Simulation summary

| Crystal | Space group | Case | Functional | Average volume per atom [Å³/atom] |
|---|---|---|---|---|
| Zn₃BeN₂O | No. 123 | - | HISS | 10.0 |
| In₂Al₆AsPSb₆ | No. 8 | -3% isotropic strain within the (001) plane | GGA-PBEsol | 27.3 |